Calculated properties

1. TaTi2 (Fd-3m): PBEsol magnetic moment 0.50 μB per atom
2. Y6P3As2Bi (C2/m): PBEsol V/N 23.8 Å3/atom